Simulation summary

We ran r²SCAN on La8Sb3As2S3 (space group C2/m) (+1% uniaxial strain along [001], other dimensions held) and found that its DOS near EF (about ±0.4 eV) is 0.379 states/eV per atom, its energy relative to the unstrained structure is 1.068 meV/atom and its uniaxial tensile stress (negative in compression) is 1.117 GPa. When NiPt5Fe6 (space group Immm, No. 71) is calculated with BEEF-vdW, the DOS near EF (about ±0.4 eV) is 0.725 states/eV per atom, the spin polarisation in the vicinity of the Fermi level is -38.68 % and the largest single-site spin moment (m_max) is 2.839 Bohr magnetons.